{"formula": "ZrTiF6", "sg": "Fm-3m, cubic", "xc": "r²SCAN", "remark": "not the ground state", "E_f [eV atom⁻¹]": -3.69}
{"formula": "TaV3In2C2", "sg": "P3m1, trigonal", "xc": "PET-MAD-S 1.6 (machine-learned potential)", "E_f [eV atom⁻¹]": -0.47}